Computed values

an N vacancy with added H near the Al₂O₃/GaN(0001) interface (Al₂O₃/GaN interface 2, nitrogen-polar (0001̄) orientation of the GaN, 0.9 Å into the GaN) was studied in r²SCAN (remark: one site in one model; includes a wider rearrangement of the stack; the passivant doesn't stay bonded at the defect; an unsure charge correction; not checked against measurements), where its binding energy (positive if bound) relative to interstitial H 5.1 Å into the GaN (Fermi level at mid-gap of GaN) equals 0.90 eV.